Computed values

Task: estimate the r2SCAN result for an O atom (of a hydroxyl; neighbours Zn at 2.07 Å (which has 5 O), In at 2.30 Å (5 O); H at 0.971 Å; 0.97 Å from the defect) at interstitial H (charge -1; as a hydroxyl; nearest metals Zn at 2.4 Å, Ga at 2.4 Å, Zn at 2.5 Å, In at 2.7 Å and In at 2.8 Å) in InGaZnO<sub>4</sub> (amorphous) (remark: not checked against measurements; a learned potential made the glass; metals trap two of the electrons, and in HSE06 such forms are almost never as stable as charge +1; without the cell's charged background, about 0.2 eV higher per unit of positive charge; with the core hole its sign may differ).
Answer: initial-state ΔBE(O 1s) vs. the O mean in the defect-free film 0.26 eV and O 1s BE shift (initial state only, same atom, defective minus pristine) -0.03 eV